Within DFT-HSE06, Au on Si's site next to interstitial H in diamond cubic Si in Fd-3m (charge 0, spin 1, about Cs symmetry, nucleus: Si with 3 Si at 2.33 to 2.35 Å and 1 Au at 2.48 Å, 2.48 Å from the atom with the most spin, mean of 2 alike) (remark: the ground state is unsure; the isotropic part lacks core polarization) is found to have an isotropic hyperfine constant a(²⁹Si) of -61.9 MHz and an anisotropic part b of the silicon-29 hyperfine interaction (where A∥ = a + 2b) of -17.2 MHz.
The complex formed by interstitial carbon and a nitrogen interstitial defect in 4H-carborundum in P6₃mc (4H polytype, charge 0, spin 1/2, about C1 symmetry, nucleus: Si with 4 C at 1.84 to 1.89 Å, 2.75 Å from the atom with the most spin) was studied in PBEsol on HSE06 geometries (remark: this charge is never the stable one; the isotropic part lacks core polarization), where its isotropic hyperfine constant a(²⁹Si) equals -105 MHz and its anisotropic part b of the silicon-29 hyperfine interaction (where A∥ = a + 2b) equals -7.13 MHz.
Within r2SCAN on HSE06 geometries, the complex formed by carbon replacing nitrogen and carbon replacing silicon in beta-trisilicon tetranitride (charge 0, spin 1/2, on the N site with 3 Si at a mean 1.73 Å, about Cs symmetry, nucleus: Si with 3 N at 1.72 to 1.75 Å and 1 C at 1.86 Å, 1.86 Å from the atom with the most spin) (remark: the isotropic part lacks core polarization) is found to have an isotropic hyperfine constant a(²⁹Si) of 40.7 MHz and an anisotropic part b of the silicon-29 hyperfine interaction (where A∥ = a + 2b) of -1.72 MHz.
The oxygen vacancy in quartz (silicon(IV) oxide) in P3₂21 (charge +1, spin 1/2, about C1 symmetry, nucleus: Si with 3 O at 1.62 Å, with the most spin) was studied in DD-PBE0 on HSE06 geometries (remark: this charge is never the stable one; the isotropic part lacks core polarization), where its isotropic hyperfine constant a(²⁹Si) equals -1186 MHz and its anisotropic part b of the silicon-29 hyperfine interaction (where A∥ = a + 2b) equals -59.3 MHz.
Within r2SCAN on HSE06 geometries, interstitial Cu in zinc-blende SiGe in F-43m (an ordered alloy, charge 0, spin 1/2, about Td symmetry, nucleus: Si with 4 Ge at 2.41 to 2.44 Å and 1 Cu at 2.45 Å, 2.45 Å from the atom with the most spin, mean of 4 alike) (remark: probably depends on the cell's size; the isotropic part lacks core polarization) is found to have an isotropic hyperfine constant a(²⁹Si) of -30.3 MHz and an anisotropic part b of the silicon-29 hyperfine interaction (where A∥ = a + 2b) of 0.18 MHz.
Within DD-PBE0 on HSE06 geometries, the complex formed by fluorine replacing oxygen and the nitrogen vacancy in disilicon dinitride oxide (Si₂N₂O) in Cmc2₁ (charge -1, spin 1/2, about C1 symmetry, nucleus: Si with 1 O at 1.64 Å, 2 N at 1.74 to 1.76 Å and 1 Si at 2.52 Å, 3.6 Å from the atom with the most spin) (remark: the isotropic part lacks core polarization) is found to have an isotropic hyperfine constant a(²⁹Si) of -252 MHz and an anisotropic part b of the silicon-29 hyperfine interaction (where A∥ = a + 2b) of -11.2 MHz.